{"compound": "transition state 2 of the aqueous-phase GeH₂(OH)-SeGeH₃ + HCl reaction (Ge–Se scission, cluster model of GeSe)", "system": "3 further explicit waters, etchant at 1 mol/L, its parts already together, associative path; at this point: Ge-Se breaks", "method": "ωB97M-V/SMD//B3LYP-D4", "Wiberg bond order between the central Ge and the leaving Se": 0.06, "IAO atomic charge at the Ge centre [e]": 1.00, "leaving-selenium IAO charge [e]": -0.82}